First-principles data

Q: What does LAK ΔSCF on r2SCAN geometries give for an O atom (of a hydroxyl; neighbours In at 2.11 Å (which has 6 O), In at 2.25 Å (5 O), In at 2.26 Å (6 O); H at 0.982 Å; 0.98 Å from the defect) at interstitial H (charge -1; as a hydroxyl; nearest metals Zn at 2.2 Å, In at 2.3 Å, In at 2.6 Å, In at 2.8 Å and In at 3.4 Å) in amorphous In-Zn oxide (In:Zn = 5:1) (remark: a learned potential made the glass; it may ionize in a larger cell; metals trap two of the electrons, and in HSE06 such forms are almost never as stable as charge +1; without the cell's charged background, about 0.2 eV higher per unit of positive charge)?
A: The O 1s chemical shift in binding energy, referenced to the average of all O sites in the defect-free film is 1.53 eV.

Q: What does HSE06 ΔSCF on r2SCAN geometries give for an O atom (neighbours In at 2.16 Å (which has 5 O), In at 2.17 Å (5 O), In at 2.21 Å (5 O), In at 2.22 Å (6 O)) in am-In2O3 (no defects, quench #6) (remark: not checked against measurements; a learned potential made the glass)?
A: The O 1s chemical shift in binding energy, referenced to the average of all O sites in the defect-free film is 0.69 eV.

Task: estimate the r2SCAN ΔSCF result for an O atom (of a hydroxyl; neighbours Zn at 2.00 Å (which has 4 O), Zn at 2.01 Å (4 O), In at 2.24 Å (3 O); H at 1.006 Å; 1.01 Å from the defect) at interstitial H (charge -1; as a hydroxyl; nearest metals Zn at 2.3 Å, Zn at 2.4 Å, Zn at 2.4 Å, In at 2.7 Å and Zn at 2.8 Å) in amorphous In-Zn oxide (In:Zn = 1:3) (remark: a learned potential made the glass; it may ionize in a larger cell; metals trap two of the electrons, and in HSE06 such forms are almost never as stable as charge +1; includes a lasting rearrangement of the glass; without the cell's charged background, about 0.2 eV higher per unit of positive charge).
Answer: O 1s chemical shift in binding energy, referenced to the average of all O sites in the defect-free film 1.14 eV

Q: What does HSE06 ΔSCF on r2SCAN+rVV10 geometries give for an O atom (in C4H10O2Sb; bonded to C and Sb; one of 2 alike) of the adsorbed product of the step Si-H* + Sb(OEt)3 → Si-Sb(OEt)2* + EtOH on H-terminated Si(100)-(2×1) (one H per dimer atom) (0.85 nm⁻² coverage) (remark: not checked against measurements; the product may have lower forms; less sure, as electrons probably drifted into a level that the hole pulls down)?
A: The core-level O 1s binding-energy shift (relative to O bonded to C and Sb in gaseous Sb(OEt)3) is -1.32 eV.

Q: What does HSE06 ΔSCF give for an O atom (bonded to 1 C at 1.34 Å and 1 Si at 1.64 Å with an angle of 139°; bonded to the added C; 1.3 Å into the amorphous SiO2 from the interface) at interstitial C (charge -1; spin moment 1 μB; 1.2 Å into the amorphous SiO2 from the interface) in a stack of SiO2 on 4H-SiC(1-100) (remark: atoms' shifts narrowly missed their lab check; one small model of the interface; the mean of any spin-split line)?
A: The core-level shift (CLS) of O 1s from its mean binding energy inside the pristine (defect-free) amorphous SiO2 is -0.80 eV.

Q: What does HSE06 ΔSCF on r2SCAN geometries give for the O atom (of those within 4 Å) whose 1s level changes most at an O vacancy (charge 0) in indium zinc oxide (amorphous, 1 In per 1 Zn) (remark: not checked against measurements; a learned potential made the glass; some sites may ionize in a larger cell; some sites aren't minima in HSE06; some sites include a lasting rearrangement of the glass)?
A: The average O 1s chemical shift from the mean oxygen binding energy in the defect-free film (25 sites) is -0.05 eV, the O 1s binding energy minus its mean over O atoms in the defect-free film, lowest of 25 sites is -0.54 eV, the O 1s core-level shift (CLS) from the mean O 1s BE of the defect-free film, maximum across 25 sites is 0.70 eV, the 1σ scatter in ΔE_B(O 1s) over 25 sites is 0.29 eV, the average O 1s binding energy of the 10 sites bonded to 2 In and 2 Zn minus the average for O in the defect-free film is -0.04 eV and the average O 1s binding energy of the 3 sites bonded to 3 In and 1 Zn minus the average for O in the defect-free film is 0.03 eV.

Q: What does HSE06 ΔSCF on r2SCAN geometries give for an O atom (neighbours Ga at 1.80 Å (which has 4 O), In at 2.04 Å (5 O), In at 2.13 Å (4 O); 2.54 Å from the defect) at interstitial H (charge -1; as H on metal; nearest metals Zn at 1.8 Å, In at 1.9 Å, Ga at 2.6 Å, Ga at 3.0 Å and In at 3.0 Å) in amorphous multicomponent oxide with In, Ga and Zn cations in a mole ratio of 3:2:1 (remark: not checked against measurements; a learned potential made the glass; usually not the lowest form at this charge; without the cell's charged background, about 0.2 eV higher per unit of positive charge)?
A: The O 1s chemical shift in binding energy, referenced to the average of all O sites in the defect-free film is -0.11 eV.

Task: estimate the PBEsol ΔSCF on HSE06 geometries result for an O atom (bonded to 2 Si at 1.62 Å with an angle of 128°; 3.6 Å from the defect's centre; 2.8 Å into the amorphous SiO2 from the interface) at a Si dangling bond (backed by three Si, a model of the Pb1 centre) with Al in place of the Si (charge 0; 0.8 Å into the Si from the interface) in a stack of (001)Si/SiO2 structure (remark: atoms' shifts narrowly missed their lab check; one small model of the interface).
Answer: O 1s binding energy shift with respect to the same atom without the defect 0.06 eV, O 1s binding-energy shift excluding final-state screening, vs. the same atom with no defect 0.10 eV and final-state contribution to the O 1s core-level shift relative to the same atom without the defect -0.04 eV

Task: estimate the PBEsol ΔSCF on HSE06 geometries result for an O atom (bonded to 3 Al at 1.77 to 1.83 Å; 4.0 Å from the defect's centre; 3.0 Å into the amorphous Al2O3 from the interface) at an O vacancy (charge +2; 2.6 Å into the amorphous Al2O3 from the interface) in a stack of amorphous-Al2O3/β-Ga2O3(-201) stack (remark: atoms' shifts narrowly missed their lab check; one small model of the interface; the glass has partly ordered; includes a wider rearrangement of the stack; includes this model's interface dipole).
Answer: ΔE_B(O 1s) relative to the mean line in defect-free β-Ga2O3 1.44 eV, initial-state part of the O 1s shift (relative to the mean line inside the β-Ga2O3 without the defect) 0.48 eV and final-state (screening) part of the O 1s shift (relative to the mean line inside the β-Ga2O3 without the defect) 0.96 eV

Q: What does HSE06 ΔSCF on r2SCAN geometries give for a defect pair of a substitutional silicon impurity at the lanthanum site and an interstitial hydrogen atom in hexagonal La2O3 in P-3m1, #164 (charge -2, atom: O with 1 Si at 1.72 Å and 3 La at 2.50 to 2.77 Å, 1.7 Å from the defect) (remark: such values missed their lab check)?
A: The O 1s XPS chemical shift vs. the equivalent site in the defect-free crystal is 0.52 eV and the ΔE_B(O 1s) relative to the perfect-crystal O site average is 0.65 eV.

Task: estimate the PBEsol ΔSCF on r2SCAN geometries result for a defect pair of a substitutional fluorine impurity at the oxygen site and a substitutional lanthanum impurity at the aluminum site in alpha-Al2O3 in R-3c, #167 (charge -1, atom: O with 3 Al at 1.83 to 1.86 Å, 1 F at 2.22 Å and 1 La at 2.59 Å, 2.2 Å from the defect) (remark: such values missed their lab check).
Answer: O 1s core-level shift relative to the perfect crystal -1.26 eV

Task: estimate the r2SCAN ΔSCF on HSE06+D3(BJ) geometries result for an O atom (bonded to 2 Al at 1.71 to 1.72 Å with an angle of 116°; 0.0 Å from the defect's centre; 1.1 Å into the amorphous Al2O3 from the interface) at an O dangling bond (backed by two Al) (charge -1; 1.1 Å into the amorphous Al2O3 from the interface) in a stack of 1L MoS2 covered by amorphous Al2O3 (remark: atoms' shifts narrowly missed their lab check; one small model of the interface; includes a wider rearrangement of the stack; not converged with the cell's size).
Answer: O 1s binding energy shift with respect to the same atom without the defect -2.84 eV

Q: What does HSE06 ΔSCF give for an O atom (bonded to 1 H at 0.97 Å, 1 Zn at 2.12 Å and 2 In at 2.16 to 2.26 Å; bonded to the added H; 2.1 Å into the amorphous InGaZnO4 from the interface) at a Ga vacancy with added 2 H (charge +1; 2.1 Å into the amorphous InGaZnO4 from the interface) in a stack of amorphous SiO2/amorphous InGaZnO4 heterostructure (remark: atoms' shifts narrowly missed their lab check; one small model of the interface; includes a wider rearrangement of the stack; an unsure alignment; atoms move off their sites)?
A: The O 1s binding energy shift with respect to the same atom without the defect is 1.85 eV.

Task: estimate the r2SCAN ΔSCF result for an O atom (neighbours Ga at 1.88 Å (which has 5 O), Ga at 1.92 Å (3 O), In at 2.08 Å (5 O); 3.23 Å from the defect) at an O vacancy with one H 3.2 Å away (charge -1; as H on metal; the missing O was bonded to 1 In and 2 Ga; the metals nearest to the vacant site are In at 1.7 Å, Ga at 1.7 Å, Ga at 2.2 Å, Ga at 2.6 Å and Ga at 3.5 Å) in indium gallium oxide (amorphous, 1 In per 1 Ga) (remark: not checked against measurements; a learned potential made the glass; metals trap two of the electrons, and in HSE06 such forms are almost never as stable as charge +1; includes a lasting rearrangement of the glass; without the cell's charged background, about 0.2 eV higher per unit of positive charge).
Answer: O 1s chemical shift in binding energy, referenced to the average of all O sites in the defect-free film -0.50 eV

Task: estimate the PBEsol ΔSCF on r2SCAN+rVV10 geometries result for an O atom (in C12H29O4Zr; bonded to C and Zr; one of 3 alike) of reacted Zr(OiPr)4 (turned into C12H29O4Zr (with H from the slab, on O)) on α-cristobalite SiO2(101) slab with single (Q3) silanols at a coverage of 4.9 nm⁻² (0.61 nm⁻² coverage) (remark: not checked against measurements; other products may be lower).
Answer: core-level O 1s binding-energy shift (relative to O bonded to C and Zr in gaseous Zr(OiPr)4) -0.49 eV

Q: What does r2SCAN ΔSCF on r2SCAN+rVV10 geometries give for an O atom (in CHO2; bonded to C, and to Ga of the surface; one of 2 alike) of reacted HCOOH (split into CHO2 (on Ga) and H (on N)) on bare GaN(10-10) (coverage 1.01 per nm²) (remark: not checked against measurements; other products may be lower)?
A: The O 1s core-electron binding energy shift (ΔCEBE) relative to O bound to C in an isolated HCOOH molecule is -1.17 eV, the initial-state contribution to the oxygen 1s chemical shift from oxygen bonded to carbon in HCOOH vapour is 1.09 eV and the O 1s BE shift due to final-state effects, referenced to O bound to C in HCOOH vapor is -2.26 eV.